Calculated properties

Formula, Space group, Case, Functional, Result
cubic aluminium phosphide, -, F_P, HSE06, "distance from the F atom to its nearest neighbour, Al (charge 0) 1.86 Å; displacement of the F atom from the lattice site (charge 0) 1.22 Å"
monoclinic YAl₃N₄, Cm, "Fᵢ, an ordered alloy", HSE06, "distance from the F atom to its nearest neighbour, Al (charge -1) 1.96 Å"
CuAu-ordered GaAlAs₂, P-4m2, "F_As, an ordered alloy", r2SCAN, "distance from the F atom to its nearest neighbour, Al (charge +2) 1.89 Å; displacement of the F atom from the lattice site (charge +2) 0.93 Å; distance from the F atom to its nearest neighbour, Al (charge 0) 1.87 Å; displacement of the F atom from the lattice site (charge 0) 1.29 Å; distance from the F atom to its nearest neighbour, Al (charge -2) 1.77 Å; displacement of the F atom from the lattice site (charge -2) 1.39 Å"
cubic In₃AlAs₄, P-43m, "Fᵢ, an ordered alloy", DD-RSH-CAM, "distance from the F atom to its nearest neighbour, Al (charge +1) 1.75 Å; distance from the F atom to its nearest neighbour, Al (charge -1) 1.81 Å"
α-Al2O3, R-3c, interstitial F, r2SCAN, "distance from the F atom to its nearest neighbour, Al (charge +3) 1.79 Å; distance from the F atom to its nearest neighbour, Al (charge +2) 1.80 Å"